First-principles data

According to r²SCAN+rVV10, I-42d CuAlSe2(110) on Pm-3m TlCl(110) has a separation work of 0.530 J/m2, a shortest interfacial contact distance of 2.25 angstrom and an interfacial dipole of 1.42 eV.
At the r²SCAN+rVV10 level, Fm-3m Al(111) on P4/mbm Mo3B2(110), fit 3 shows a separation work of 4.09 J/m2, a shortest interfacial contact distance of 2.60 angstrom and a work function difference (Al minus Mo3B2) of -0.916 eV.
According to r²SCAN+rVV10, InSe(0001) [P-6m2] on top of Bi2Se3(0001) has a separation work of 0.274 J/m2, a shortest interfacial contact distance of 3.74 angstrom and an interfacial dipole of -0.0102 eV.
According to r²SCAN+rVV10, MnS(100) on top of Si2CN4(100) has a separation work of 0.726 J/m2, a shortest interfacial contact distance of 2.02 angstrom and an interfacial dipole of -1.27 eV.
At the r²SCAN+rVV10 level, a stack of two Nb2AgSe4 monolayers (remark: this method failed a lab check: work of separation) shows an interfacial work of separation of 0.409 J/m2.
According to r²SCAN+rVV10, Cd2GeAs4(100) on top of Ge2Sb2Te5(0001) has a separation work of 0.357 J/m2, a shortest interfacial contact distance of 2.70 angstrom and an interfacial dipole of 0.633 eV.
At the r²SCAN+rVV10 level, the TiN(110)–RuAl(110) interface shows an ideal work of separation (W_sep) of 3.64 J/m2, an adhesion work (no more than twice the surface energy of the metal) of 3.64 J/m2, a wetting angle of 69.8 deg and an interlayer distance at the interface of 2.15 angstrom.
At the r²SCAN+rVV10 level, ZrAl3(001) on top of cubic TaN(100) shows a separation work of 2.35 J/m2, a shortest interfacial contact distance of 2.08 angstrom and a work function difference (ZrAl3 minus TaN) of 1.17 eV.
At the r²SCAN+rVV10 level, Rb2HgO2(001) on top of TiO2(100) [P42/mnm] shows a separation work of 0.338 J/m2, a shortest interfacial contact distance of 2.87 angstrom and an interfacial dipole of -2.60 eV.
According to r²SCAN+rVV10, P-3m1 Nd2O3(0001) on P63/m Si3N4(0001) has a separation work of 3.46 J/m2, a shortest interfacial contact distance of 1.68 angstrom and an interfacial dipole of -2.10 eV.
According to r²SCAN+rVV10, Pmmn Cu3Al(100) on P3112 V6C5(0001) has a separation work of 3.81 J/m2, a shortest interfacial contact distance of 1.96 angstrom and a work function difference (Cu3Al minus V6C5) of -0.576 eV.
At the r²SCAN+rVV10 level, Ba4Sb2O(001) on top of GaAs(100) shows a separation work of 0.763 J/m2, a shortest interfacial contact distance of 2.65 angstrom and an interfacial dipole of -1.10 eV.